According to r2SCAN+rVV10, SiAs2Se7 (P63mc) has a mass per unit volume of 4.60 g/cm^3, a formation energy ΔEcp relative to the most competing phases of 266 meV atom⁻¹, an atomisation energy per atom of 2.94 eV/atom and a DOS(EF) of 0.41 per eV per atom.

According to r²SCAN, Hf6CrMn3Ga2N2 (R-3m) has a mass per unit volume of 11.06 g/cm^3, a formation energy ΔEcp relative to the most competing phases of 20 meV atom⁻¹, an atomisation energy per atom of 5.55 eV/atom and a DOS(EF) of 0.47 per eV per atom.

According to r2SCAN+U, Sr5Mn2O9 (C2/m) has a mass per unit volume of 5.33 g/cm^3.

According to r²SCAN, Pd2AuGaO5 (Amm2) has a mass per unit volume of 8.02 g/cm^3, a formation energy ΔEcp relative to the most competing phases of 57 meV atom⁻¹, an atomisation energy per atom of 4.02 eV/atom and a DOS(EF) of 0.13 per eV per atom.

At the r2SCAN+rVV10 level, In₂SiSe₅ (P-1) shows a mass per unit volume of 5.38 g/cm^3, a formation energy ΔEcp relative to the most competing phases of 71 meV atom⁻¹ and an atomisation energy per atom of 3.49 eV/atom.

According to r²SCAN, LaSn₃Si₃ (P-3) has a mass per unit volume of 5.63 g/cm^3, an atomisation energy per atom of 4.20 eV/atom and a DOS(EF) of 0.364 per eV per atom.

According to r2SCAN+rVV10, SrMn2P2 (P-3m1) has a mass per unit volume of 4.13 g/cm^3 and an atomisation energy per atom of 4.17 eV/atom.

At the r²SCAN level, Ni₃In₂O₆ (C2/m) shows a mass per unit volume of 6.81 g/cm^3, a formation energy ΔEcp relative to the most competing phases of 112 meV atom⁻¹ and an atomisation energy per atom of 4.62 eV/atom.

At the r2SCAN+rVV10 level, BiSc₃O₆ (P2₁/c) shows a mass per unit volume of 5.67 g/cm^3, a formation energy ΔEcp relative to the most competing phases of 55 meV atom⁻¹ and an atomisation energy per atom of 6.44 eV/atom.

According to r²SCAN, cobalt diphosphide (CoP₂) (P2₁/c) has a mass per unit volume of 5.17 g/cm^3, an atomisation energy per atom of 4.29 eV/atom and a DOS(EF) of 0.286 per eV per atom. Experiment gives CoP2 (monoclinic, P21/c) a density of 5.08 g/cm³ (300 K).

According to r²SCAN, Cr₂Nb₃N₆ (P6₃/mcm) has a mass per unit volume of 6.71 g/cm^3, a formation energy ΔEcp relative to the most competing phases of 105 meV atom⁻¹, an atomisation energy per atom of 5.98 eV/atom and a DOS(EF) of 0.23 per eV per atom.

At the r2SCAN+rVV10 level, BaV₂S₅ (Pmmn) shows a mass per unit volume of 3.70 g/cm^3, a formation energy ΔEcp relative to the most competing phases of 126 meV atom⁻¹ and an atomisation energy per atom of 4.77 eV/atom.

At the r2SCAN+rVV10 level, Sc₂Au₃P₄ (R-3m) shows a mass per unit volume of 7.28 g/cm^3, a formation energy ΔEcp relative to the most competing phases of 252 meV atom⁻¹, an atomisation energy per atom of 4.34 eV/atom and a DOS(EF) of 0.19 per eV per atom.

At the r²SCAN level, Ca3Ga3As4 (P21/m) shows a mass per unit volume of 4.39 g/cm^3, a formation energy ΔEcp relative to the most competing phases of 19 meV atom⁻¹ and an atomisation energy per atom of 3.56 eV/atom.

According to r²SCAN, Sc₃O₅ (P1) has a mass per unit volume of 3.70 g/cm^3, a formation energy ΔEcp relative to the most competing phases of 87 meV atom⁻¹ and an atomisation energy per atom of 6.82 eV/atom.

According to r2SCAN+U, MnFeO₃ (Cc) has a mass per unit volume of 5.17 g/cm^3 and a formation energy ΔEcp relative to the most competing phases of 33 meV atom⁻¹. In experiments on MnFeO3 (bixbyite, Ia-3), the density is 5.032 g/cm³ (X-ray).